DFT results

amorphous (ZnO)₀.₇₂₃(WO₃)₀.₂₁₃(In₂O₃)₀.₀₆₄; r2SCAN+rVV10 (remark: a learned potential made the glass); mean Z*_In 3.35 e; mean Z*_O -2.01 e; mean Z*_W 5.20 e; mean Z*_Zn 2.18 e
amorphous (ZnO)₀.₆₁₇(SnO₂)₀.₃₁₉(Ga₂O₃)₀.₀₆₄; r2SCAN+rVV10 (remark: a learned potential made the glass); mean Z*_Ga 2.94 e; mean Z*_O -2.05 e; mean Z*_Sn 3.94 e; mean Z*_Zn 2.16 e
amorphous (B₂O₃)₀.₃₃₃(MgO)₀.₅₃₃(SiO₂)₀.₁₃₃; r2SCAN+rVV10 (remark: a learned potential made the glass); mean Z*_B 2.10 e; mean Z*_Mg 2.04 e; mean Z*_O -1.61 e; mean Z*_Si 3.14 e
amorphous Si₀.₉B₀.₁O₀.₁₃₄N₁.₂₁; r2SCAN+rVV10 (remark: a learned potential made the glass); mean Z*_B 1.98 e; mean Z*_N -2.39 e; mean Z*_O -2.02 e; mean Z*_Si 3.28 e
amorphous (SiO₂)₀.₅₉₉(La₂O₃)₀.₁₉₈(TiO₂)₀.₂₀₄; r2SCAN+rVV10 (remark: a learned potential made the glass); mean Z*_La 4.08 e; mean Z*_O -2.03 e; mean Z*_Si 3.36 e; mean Z*_Ti 4.17 e
amorphous (ZnO)₀.₄₀₂(In₂O₃)₀.₁₄₉(SiO₂)₀.₂₉₉(HfO₂)₀.₁₄₉; r2SCAN+rVV10 (remark: a learned potential made the glass); mean Z*_Hf 4.75 e; mean Z*_In 3.23 e; mean Z*_O -2.02 e; mean Z*_Si 3.29 e; mean Z*_Zn 2.17 e
amorphous (SiO₂)₀.₈₁₉(B₂O₃)₀.₀₆₄(ZrO₂)₀.₁₁₇; r2SCAN+rVV10 (remark: a learned potential made the glass); mean Z*_B 2.30 e; mean Z*_O -1.71 e; mean Z*_Si 3.33 e; mean Z*_Zr 4.31 e
amorphous Al65Si16Hf10Zr9 oxide; r2SCAN+rVV10 (remark: a learned potential made the glass); mean Z*_Al 2.85 e; mean Z*_Hf 4.54 e; mean Z*_O -1.94 e; mean Z*_Si 3.33 e; mean Z*_Zr 4.49 e
amorphous (ZrO₂)₀.₄₉₅(HfO₂)₀.₂₅₈(TiO₂)₀.₁₇₂(Lu₂O₃)₀.₀₇₅; r2SCAN+rVV10 (remark: a learned potential made the glass); mean Z*_Hf 5.07 e; mean Z*_Lu 3.92 e; mean Z*_O -2.52 e; mean Z*_Ti 4.63 e; mean Z*_Zr 5.13 e
amorphous (SiO₂)₀.₇₅(La₂O₃)₀.₁₅(Al₂O₃)₀.₁; r2SCAN+rVV10 (remark: a learned potential made the glass); mean Z*_Al 2.74 e; mean Z*_La 3.88 e; mean Z*_O -1.84 e; mean Z*_Si 3.22 e
amorphous Hf₀.₇₁Al₀.₂₉O₁.₁₂₉N₀.₄₈₄; r2SCAN+rVV10 (remark: a learned potential made the glass); mean Z*_Al 2.95 e; mean Z*_Hf 4.81 e; mean Z*_N -3.02 e; mean Z*_O -2.49 e
amorphous (Al₂O₃)₀.₅₅₁(Sc₂O₃)₀.₃₁₈(HfO₂)₀.₁₃₁; r2SCAN+rVV10 (remark: a learned potential made the glass); mean Z*_Al 2.85 e; mean Z*_Hf 4.73 e; mean Z*_O -2.10 e; mean Z*_Sc 3.58 e
amorphous Ge₃₀As₂₅Se₄₅; r2SCAN+rVV10 (remark: a learned potential made the glass); mean Z*_As 0.15 e; mean Z*_Ge 2.12 e; mean Z*_Se -1.55 e
amorphous Si94Zn6 oxide; r2SCAN+rVV10 (remark: a learned potential made the glass; the cells have voids); mean Z*_O -1.60 e; mean Z*_Si 3.19 e; mean Z*_Zn 1.77 e
amorphous Si74B14Al12 oxide; r2SCAN+rVV10 (remark: a learned potential made the glass); mean Z*_Al 2.67 e; mean Z*_B 2.23 e; mean Z*_O -1.61 e; mean Z*_Si 3.19 e
amorphous (SiO₂)₀.₉₄₇(Li₂O)₀.₀₅₃; r2SCAN+rVV10 (remark: a learned potential made the glass); mean Z*_Li 1.06 e; mean Z*_O -1.62 e; mean Z*_Si 3.21 e
amorphous Ge₁₂As₁₇Sb₂₇Se₄₄; r2SCAN+rVV10 (remark: a learned potential made the glass); mean Z*_As -0.19 e; mean Z*_Ge 2.22 e; mean Z*_Sb 2.22 e; mean Z*_Se -1.87 e
amorphous (Nb₂O₅)₀.₂₅₉(TiO₂)₀.₅₁₉(Ta₂O₅)₀.₂₂₂; r2SCAN+rVV10 (remark: a learned potential made the glass); mean Z*_Nb 6.34 e; mean Z*_O -2.58 e; mean Z*_Ta 6.52 e; mean Z*_Ti 5.30 e
amorphous (Al₂O₃)₀.₇₇(La₂O₃)₀.₂₃; r2SCAN+rVV10 (remark: a learned potential made the glass); mean Z*_Al 2.71 e; mean Z*_La 3.92 e; mean Z*_O -1.99 e
amorphous B₆₀N₄₀ (at.%, mass density 2.316 g cm⁻³); r2SCAN+rVV10 (remark: a learned potential made the glass); mean Z*_B 1.49 e; mean Z*_N -2.24 e
amorphous N₅₀Si₄₀H₁₀ (mass density 2.869 g cm⁻³); r2SCAN+rVV10 (remark: a learned potential made the glass); mean Z*_H -0.06 e; mean Z*_N -2.50 e; mean Z*_Si 3.14 e
amorphous Si₀.₈₂La₀.₁₂Al₀.₀₆O₀.₈₀₁N₀.₇₃₉; r2SCAN+rVV10 (remark: a learned potential made the glass); mean Z*_Al 2.76 e; mean Z*_La 4.01 e; mean Z*_N -2.32 e; mean Z*_O -1.96 e; mean Z*_Si 3.23 e
amorphous (HfO₂)₀.₆₃(Al₂O₃)₀.₂₁₂(TiO₂)₀.₁₅₈; r2SCAN+rVV10 (remark: a learned potential made the glass); mean Z*_Al 3.04 e; mean Z*_Hf 4.93 e; mean Z*_O -2.32 e; mean Z*_Ti 4.63 e
amorphous As₄₆Te₅₄; r2SCAN+rVV10 (remark: a learned potential made the glass); mean Z*_As 0.80 e; mean Z*_Te -0.68 e